DFT results

alpha-aluminum(III) oxide [R-3c], H-Cl pair (H_{i}–Cl_{O}), charge 0, C1 symmetry, atom: the defect's H, with 2 Al as neighbours
functional: r2SCAN
bond angle θ(Al-H-Al): 178 degrees

adsorbate-free Mo(110), surface Mo atom (bonded to 10 Mo, and to Ti of the adsorbate; level with the adsorbate-free surface's top heavy atom) beside the adsorbed product of the step TiCl3* → TiCl2* + Cl* (earlier: TiCl4 dissociates at its bond to Cl), adsorbed at a surface density of 0.89 × 10¹⁴ per cm²
functional: RPBE ΔSCF on r2SCAN+rVV10 geometries
remark: its lab check passed, but had no case like this; the product may have lower forms
Mo 3d5/2 core-level binding energy (CLBE, Fermi-level reference, aligned to one measured peak): 227.46 eV
XPS chemical shift of Mo 3d5/2 from the substrate component: -0.44 eV

bond-breaking step that turns adsorbed NHNH into adsorbed NHN plus hydrogen adatom on Hf/N-terminated HfN(100)
functional: harmonic transition-state theory on rev-vdW-DF2
remark: this method missed its lab check on barriers; the program warned about an electronic state
log10 k_fwd (s⁻¹) at 200 °C: 0.6
log10 k_fwd (s⁻¹) at 300 °C: 2.8
log10 k_fwd (s⁻¹) at 400 °C: 4.3
log10 of the backward rate constant in site⁻¹ s⁻¹ at 300 °C and unit coverages: 4.5
log10 of the reaction probability per incident gas molecule at 300 °C: 0.0

gaseous Ga(NMe2)3, name: tris(dimethylamido)gallium
functional: r2SCAN-D4//ωB97X-D3(BJ)
remark: not checked against measurements
adiabatic ionization potential: 7.01 eV
adiabatic EA: 0.31 eV
vertical photodetachment energy of the anion: 0.98 eV

polar dissociation of an isolated W(CO)5 molecule to W(CO)4⁻ and CO⁺ by electron impact
functional: PBE0-D3(BJ)//ωB97X-D3(BJ)
remark: not checked against measurements
thermochemical onset at 0 K: 13.97 eV

indium monophosphide [F-43m], (110) APB, offset in-plane from the ideal structure, fixed normal stress giving 3% compression along the normal, incl. work against it, fault separation d = 28 Å
functional: TASK on r2SCAN geometries
remark: not checked against measurements
computed band gap of the unfaulted crystal: 1.832 eV

bond-breaking step that turns adsorbed CH3CNCH2 into adsorbed CH2CNCH2 plus hydrogen adatom on Ni/Si-terminated NiSi(111)
functional: harmonic transition-state theory on optB88-vdW//rev-vdW-DF2
remark: the same calculation in rev-vdW-DF2 missed its lab check on barriers; the surface itself rearranges
log10 of the backward rate constant in site⁻¹ s⁻¹ at 300 °C and unit coverages: 2.5

cubic zinc monoselenide, Ni replacing Zn, total magnetization (μB): 2 for q = 0, 1 for q = -1
functional: HISS
remark: such values missed their lab check
FWHM at 0 K of the luminescence from electron capture by a centre of charge 0: 0.16 eV
photoluminescence linewidth at 0 K for recombination of a valence-band hole with the defect in charge state -1: 0.16 eV

a-InGaZnO (In:Ga:Zn = 3:1:2) with one O atom replaced by N, at an O site with original In–O bond lengths of 2.03, 2.05 and 2.08 Å
functional: HSE06
remark: a learned potential made the glass; not checked against measurements, and a related check on crystals missed; one site in one model
(+1/-1) level relative to the valence band maximum: 1.33 eV

heavily tellurium-doped Si3Ge (P-4m2) with 4.17% silicon-site substitution (1.5×10²¹ cm⁻³), ordered alloy, periodic array of neutral dopants, site beside 2 Si and 2 Ge, at the undoped r2SCAN lattice, site symmetry mm2, no spin-orbit coupling
functional: HSE06 on r2SCAN geometries
remark: not checked against measurements; another form is close in energy, and other methods may prefer it; the sampled k-points may miss some valleys
Fermi energy above the conduction band edge for jellium doping of the pure host to the same electron density: 0.746 eV

ReOCl2⁻ formation by gas-phase elimination of atomic Cl from ReOCl3⁻
functional: ωB97M-V//ωB97X-D3(BJ)
remark: not checked against measurements
reaction energy for dissociation at 0 K: 3.85 eV

one Y atom on free-standing graphene with a divacancy whose 4 rim atoms are alternately substituted by N and O
functional: HSE06+rVV10 on r2SCAN+rVV10 geometries
remark: the same calculation in r2SCAN+rVV10 missed its lab check
E_ads at the most favorable site, referenced to the isolated atom, positive for binding: 6.32 eV
energy at the penetration transition state, referenced to the free atom: -4.35 eV
lowest-energy-site energy with respect to an adatom on the pristine monolayer: -4.63 eV
energy at the through-sheet saddle point with respect to an adatom on the defect-free sheet: -2.66 eV